- CaYCuSeS2 (space group Cmcm): r²SCAN (remark: elastically unstable) calculated density 4.24 g/cc
- Ba4GaBi8 (space group Pmm2): r²SCAN+rVV10 calculated density 8.22 g/cc
- Mg2Zn5Ga4 (space group Immm): r²SCAN (remark: elastically unstable) calculated density 5.63 g/cc
- MnCo (space group Cm): r²SCAN calculated density 7.73 g/cc
- La2Pt4ZnSn3 (space group P-4m2): r²SCAN calculated density 11.2 g/cc
- Zn2AuInS4 (space group I-42m): r²SCAN calculated density 5.45 g/cc
- Fe12GaSi3 (space group R-3m): r²SCAN (remark: elastically unstable) calculated density 7.52 g/cc
- YbPtBi (space group F-43m): r²SCAN+rVV10 calculated density 12.9 g/cc
- CaLaPd2Zn2 (space group P-3m1): r²SCAN (remark: elastically unstable) calculated density 6.62 g/cc
- V2SbO6 (space group P42nm): r²SCAN+U calculated density 5.57 g/cc
- Ba6In2O (space group P21/c): r²SCAN calculated density 4.91 g/cc
- Na2PO3F (space group P212121): r²SCAN calculated density 2.72 g/cc
- La3Pt8Al (space group R3m): r²SCAN calculated density 14.1 g/cc
- V4SiTe8 (space group F-43m): r²SCAN+rVV10 calculated density 6.16 g/cc
- Bi2CuIrO6 (space group P21/c): r²SCAN (remark: elastically unstable) calculated density 10.2 g/cc
- UOsGa5 (space group P4/mmm): r²SCAN calculated density 10.1 g/cc
- LiNO3·3H2O (space group Cmcm): r²SCAN+rVV10 calculated density 1.69 g/cc [expt.: density = 1550 kg/m³]
- vanadium disulfate (V(SO4)2) (space group P1): r²SCAN+U calculated density 2.82 g/cc
- VPS4 (space group C2/m): r²SCAN+rVV10 calculated density 2.83 g/cc
- Ba4Cu6F19 (space group I23): r²SCAN calculated density 5.15 g/cc
- C15 LaRu2 (space group Fd-3m): r²SCAN (remark: elastically unstable) calculated density 9.96 g/cc
- Sr2Ni2Au (space group Immm): r²SCAN calculated density 7.49 g/cc
- BaSr12 (space group I4/m): r²SCAN calculated density 2.61 g/cc
- C7H13CoN6 (space group P21/m): r²SCAN+rVV10 calculated density 1.55 g/cc
- SrLa2Rh9 (space group R-3m): r²SCAN calculated density 9.87 g/cc
- Ba2PdAu4Sn3 (space group P-4m2): r²SCAN calculated density 9.99 g/cc
- thulium nickelate (TmNiO3) (space group Pnma): r²SCAN+U calculated density 8.90 g/cc
- C8H4CuN4NiS4 (space group P42/mmc): r²SCAN+rVV10 calculated density 1.81 g/cc
- metavariscite (AlPO4·2H2O): r²SCAN calculated density 2.52 g/cc [expt.: density = 2.54 g/cm³ (metavariscite)]
- Ba12CaAg6 (space group Im-3): r²SCAN calculated density 4.33 g/cc
- AgGa8Al5 (space group I-4): r²SCAN calculated density 5.19 g/cc
- strontium tungsten oxide (SrWO4) (space group Cmc21): r²SCAN calculated density 6.89 g/cc [expt.: SrWO4 (tetragonal, I41/a): density = 6.372 g/cm³ (X-ray)]